Q: What does optB88-vdW give for Cd2Zn3Ga3 in R32 ((0001) biaxial strain, ε = +3%) (remark: doubtful)?
A: The density of states within about 0.2 eV of the Fermi level is 0.367 states/eV per atom.

Task: estimate the PBEsol result for CuAg5Sn2 in Pm.
Answer: density of states within about 0.2 eV of the Fermi level 0.263 states/eV per atom